AsBi₃Te₆ (space group R3m, no. 160) / r²SCAN+rVV10 / electron band mass: 0.34 m_0
Ca₄N₂Se (space group Cmcm, no. 63) / r2SCAN / electron band mass: 0.50 m_0